When orthorhombic RhPS (space group Pca21, no. 29) is calculated with r2SCAN, the absolute value of eQV_zz/h at the sulfur nucleus is 14.4 MHz and the highest S NQR frequency is 7.18 MHz.